First-principles data

r2SCAN+rVV10 gives a C atom (in C5H4; bonded to 2 C, and to 2 Ir of the surface) of the adsorbed product of the step C5H5* → C5H4* + H* (earlier: Cp is adsorbed alone) on clean Ir(111) (adsorbed at a surface density of 0.98 × 10¹⁴ per cm²) (remark: the product may have lower forms) a shortest bond length C-C of 1.48 Å, a longest bond length C-C of 1.49 Å, a shortest bond length C-Ir (to the surface) of 2.07 Å, a longest bond length C-Ir (to the surface) of 2.37 Å and a height above the adsorbate-free surface's top heavy atom of 1.7 Å.
r2SCAN+rVV10 predicts that a C atom (bonded to 3 C, and to Rh of the surface) of intact adsorbed Ru(EtCp)2 on clean Rh(111) (adsorbed at a surface density of 1.01 × 10¹⁴ per cm²) (remark: partly dissociated, with a bond stretched by over 18%) has a shortest bond length C-C of 1.43 Å, a longest bond length C-C of 1.51 Å, a bond length C-Rh (to the surface) of 2.19 Å and a height above the adsorbate-free surface's top heavy atom of 2.2 Å.